DFT results

## TiZrN2 [P2/m, No. 10], uniaxial strain ε = -1.2% along [001]
DFT (PBEsol) results
longest distance from Ti to its first shell of neighbours: 2.184 Å
mean transverse strain: 0.344 %

## orthorhombic calcium titanate, under biaxial strain of -1% in the (001) plane
DFT (r2SCAN) results
longest distance from Ti to its first shell of neighbours: 1.960 Å
strain normal to the (001) plane: 0.768 %

## Sn2Zn2Ti2Zr [Fmmm, No. 69]
DFT (PBE) results
longest distance from Ti to its first shell of neighbours: 2.896 Å

## NbTiSi4 [F222, No. 22], under biaxial strain of -0.75% in the (001) plane
DFT (PBEsol) results
longest distance from Ti to its first shell of neighbours: 3.197 Å
strain normal to the (001) plane: 0.273 %

## Ti2CN [Cmmm, No. 65]
DFT (r2SCAN) results
longest distance from Ti to its first shell of neighbours: 2.168 Å

## NbTiGe4 [F222, No. 22], external pressure of 10 GPa
DFT (r2SCAN) results
longest distance from Ti to its first shell of neighbours: 2.874 Å
change in volume: -6.232 %

## SrCaTiMnO6 [Pmmm], -1.5% biaxial strain in the (001) plane
DFT (PBEsol) results
longest distance from Ti to its first shell of neighbours: 1.925 Å
strain normal to the (001) plane: 1.011 %

## TiSi (titanium monosilicide) [Cmmm, No. 65], uniaxial strain ε = -2% along [100]
DFT (PBE) results
longest distance from Ti to its first shell of neighbours: 2.858 Å
mean transverse strain: 0.863 %

## TiHf3O8 [Immm, No. 71], uniaxial strain ε = -1.5% along [100]
DFT (PBEsol) results
longest distance from Ti to its first shell of neighbours: 2.015 Å
mean transverse strain: 0.488 %

## PtTi3Si4 [P21/m, No. 11], uniaxial strain ε = +2.4% along [100]
DFT (PBE) results
longest distance from Ti to its first shell of neighbours: 2.926 Å
mean transverse strain: -0.846 %

## baddeleyite-type titanium dioxide, under biaxial strain of -1% in the (010) plane
DFT (PBEsol) results
longest distance from Ti to its first shell of neighbours: 2.151 Å
strain normal to the (010) plane: 0.717 %

## TiTaNbRu3 [Amm2], -3.6% biaxial strain in the (010) plane
DFT (r2SCAN) results
longest distance from Ti to its first shell of neighbours: 2.733 Å
strain normal to the (010) plane: 4.041 %

## Ti2PbBaO6 [Amm2, No. 38]
DFT (PBEsol) results
longest distance from Ti to its first shell of neighbours: 2.158 Å

## Ti4CN3 [Cmmm], +1% biaxial strain in the (001) plane
DFT (r2SCAN) results
longest distance from Ti to its first shell of neighbours: 2.182 Å
strain normal to the (001) plane: -0.529 %

## TiZrCl8 [P2, No. 3], under biaxial strain of +0.5% in the (001) plane
r2SCAN+D3(BJ) results
longest distance from Ti to its first shell of neighbours: 2.571 Å
strain normal to the (001) plane: -0.183 %

## TiWO4 [Cmmm, No. 65], uniaxial strain ε = -3% along [100]
DFT (PBE) results
longest distance from Ti to its first shell of neighbours: 2.024 Å
mean transverse strain: 0.650 %